(112) Ba5Sb4 surface (space group Cmce, No. 64) | r2SCAN+rVV10 | surface energy per unit area: 0.65 J/m^2